DFT results

Q: What does r²SCAN give for Ag5 Cl2 F5 (P-1)?
A: The average net Bader charge per Ag atom is 0.89 e, the average net Bader charge per Cl atom is -0.46 e and the average net Bader charge per F atom is -0.71 e.

Q: What does r²SCAN give for TaNbW2B4 (Pmm2)?
A: The average net Bader charge per Ta atom is 1.35 e, the average net Bader charge per Nb atom is 1.25 e, the average net Bader charge per W atom is 0.59 e and the average net Bader charge per B atom is -0.94 e.

Task: estimate the r²SCAN+U result for F6 Fe1 Na1 Sr1 (P2_12_12_1).
Answer: average net Bader charge per Na atom 0.91 e, average net Bader charge per Sr atom 1.75 e, average net Bader charge per Fe atom 2.13 e and average net Bader charge per F atom -0.80 e

Task: estimate the r²SCAN result for CsNbWO6 (Imma).
Answer: average net Bader charge per Cs atom 0.92 e, average net Bader charge per Nb atom 2.92 e, average net Bader charge per W atom 3.20 e and average net Bader charge per O atom -1.17 e

Q: What does r²SCAN+rVV10 give for As6 Eu5 Sn2 (Pbam)?
A: The average net Bader charge per Eu atom is 1.36 e, the average net Bader charge per Sn atom is 0.51 e and the average net Bader charge per As atom is -1.31 e.

Task: estimate the r²SCAN result for Al5 Nb1 Ti6 (Cmmm).
Answer: average net Bader charge per Ti atom 0.83 e, average net Bader charge per Nb atom -0.59 e and average net Bader charge per Al atom -0.88 e

Q: What does r²SCAN+rVV10 give for Ba1 Ca1 Ga1 Rh1 (R3m)?
A: The average net Bader charge per Ba atom is 0.91 e, the average net Bader charge per Ca atom is 0.98 e, the average net Bader charge per Rh atom is -1.58 e and the average net Bader charge per Ga atom is -0.30 e.

Q: What does r²SCAN give for In3 Mg2 Sn4 (C2/m)?
A: The average net Bader charge per Mg atom is 1.48 e, the average net Bader charge per In atom is 0.12 e and the average net Bader charge per Sn atom is -0.83 e.

Task: estimate the r²SCAN result for NiPt3 (Pnma).
Answer: average net Bader charge per Ni atom 0.53 e and average net Bader charge per Pt atom -0.18 e

Task: estimate the r²SCAN result for Sr2Cu4InGe3 (P-4m2).
Answer: average net Bader charge per Sr atom 1.37 e, average net Bader charge per Cu atom -0.29 e, average net Bader charge per In atom 0.09 e and average net Bader charge per Ge atom -0.56 e

Task: estimate the r²SCAN+rVV10 result for C14H20CoN8O8 (P-1).
Answer: average net Bader charge per Co atom 1.42 e, average net Bader charge per C atom 0.44 e, average net Bader charge per O atom -1.27 e, average net Bader charge per N atom -0.53 e and average net Bader charge per H atom 0.34 e

Task: estimate the r²SCAN result for Al3 Ca1 Sc5 (P6_3/mcm).
Answer: average net Bader charge per Ca atom 1.15 e, average net Bader charge per Sc atom 1.21 e and average net Bader charge per Al atom -2.40 e

Task: estimate the r²SCAN result for Li2 O40 P12 Pb9 (P-1).
Answer: average net Bader charge per Li atom 0.91 e, average net Bader charge per Pb atom 1.56 e, average net Bader charge per P atom 3.86 e and average net Bader charge per O atom -1.55 e

Q: What does r²SCAN give for Cu1 Ni3 Pd4 (C2/m)?
A: The average net Bader charge per Ni atom is 0.30 e, the average net Bader charge per Pd atom is -0.28 e and the average net Bader charge per Cu atom is 0.23 e.

Task: estimate the r²SCAN result for Mg1 Sn4 Sr2 Zn3 (P-4m2).
Answer: average net Bader charge per Sr atom 1.41 e, average net Bader charge per Mg atom 1.50 e, average net Bader charge per Zn atom -0.15 e and average net Bader charge per Sn atom -0.97 e

Task: estimate the r²SCAN+rVV10 result for Cl5 Li1 Pb1 Rb2 (Cmc2_1).
Answer: average net Bader charge per Rb atom 0.86 e, average net Bader charge per Li atom 0.90 e, average net Bader charge per Pb atom 1.31 e and average net Bader charge per Cl atom -0.79 e

Task: estimate the r²SCAN result for TiPt (Pnma).
Answer: average net Bader charge per Ti atom 1.58 e and average net Bader charge per Pt atom -1.58 e

Q: What does r²SCAN give for Au1 Ba1 F6 H1 (P-1)?
A: The average net Bader charge per Ba atom is 1.78 e, the average net Bader charge per Au atom is 1.53 e, the average net Bader charge per H atom is 0.74 e and the average net Bader charge per F atom is -0.67 e.

Q: What does r²SCAN+rVV10 give for C4H8N10O2 (P-1)?
A: The average net Bader charge per C atom is 1.47 e, the average net Bader charge per H atom is 0.43 e, the average net Bader charge per O atom is -1.27 e and the average net Bader charge per N atom is -0.67 e.

Q: What does r²SCAN give for Al4 Pd1 Si3 Sr2 (P-4m2)?
A: The average net Bader charge per Sr atom is 1.34 e, the average net Bader charge per Pd atom is -1.89 e, the average net Bader charge per Al atom is 1.49 e and the average net Bader charge per Si atom is -2.26 e.

Q: What does r²SCAN give for AuTeO4 (C2/m)?
A: The average net Bader charge per Au atom is 0.97 e, the average net Bader charge per Te atom is 3.39 e and the average net Bader charge per O atom is -1.09 e.

Task: estimate the r²SCAN+rVV10 result for Cs2NaCmAt6 (Fm-3m).
Answer: average net Bader charge per Cs atom 0.86 e, average net Bader charge per Na atom 0.85 e, average Bader charge of Cm 1.69 e and average net Bader charge per At atom -0.71 e

Q: What does r²SCAN give for Sr2Cu2HfS5 (C2/m)?
A: The average net Bader charge per Sr atom is 1.54 e, the average net Bader charge per Cu atom is 0.47 e, the average net Bader charge per Hf atom is 2.22 e and the average net Bader charge per S atom is -1.25 e.

Task: estimate the r²SCAN+rVV10 result for Ba6 I2 Se1 Te3 (C2/m).
Answer: average net Bader charge per Ba atom 1.32 e, average net Bader charge per Te atom -1.50 e, average net Bader charge per Se atom -1.55 e and average net Bader charge per I atom -0.93 e

Q: What does r²SCAN give for Ge4 Zr5 (P4_12_12)?
A: The average net Bader charge per Zr atom is 1.30 e and the average net Bader charge per Ge atom is -1.62 e.

Task: estimate the r²SCAN+U result for Br10 Ce6 Ru1 (P-1).
Answer: average net Bader charge per Ce atom 1.61 e, average net Bader charge per Ru atom -2.33 e and average net Bader charge per Br atom -0.73 e

Task: estimate the r²SCAN result for K2 O12 Sr1 V4 (P4/nbm).
Answer: average net Bader charge per K atom 0.89 e, average net Bader charge per Sr atom 1.71 e, average net Bader charge per V atom 2.26 e and average net Bader charge per O atom -1.04 e

Task: estimate the r²SCAN result for Pt2 Sc4 Zn5 (P2/m).
Answer: average net Bader charge per Sc atom 1.55 e, average net Bader charge per Pt atom -1.67 e and average net Bader charge per Zn atom -0.57 e

Q: What does r²SCAN give for Ba1 F5 I1 Pb2 (P4/nmm)?
A: The average net Bader charge per Ba atom is 1.75 e, the average net Bader charge per Pb atom is 1.48 e, the average net Bader charge per I atom is -0.67 e and the average net Bader charge per F atom is -0.81 e.

Q: What does r²SCAN+rVV10 give for α-rubidium telluride (Pnma)?
A: The average net Bader charge per Rb atom is 0.75 e and the average net Bader charge per Te atom is -1.50 e.

Q: What does r²SCAN give for Cu2 Sn2 Sr1 (I4/mmm)?
A: The average net Bader charge per Sr atom is 1.39 e, the average net Bader charge per Cu atom is -0.30 e and the average net Bader charge per Sn atom is -0.40 e.

Task: estimate the r²SCAN+rVV10 result for C10H8Hg2N6S4 (C2/c).
Answer: average net Bader charge per Hg atom 0.79 e, average net Bader charge per C atom 0.46 e, average net Bader charge per N atom -1.31 e, average net Bader charge per H atom 0.07 e and average net Bader charge per S atom 0.28 e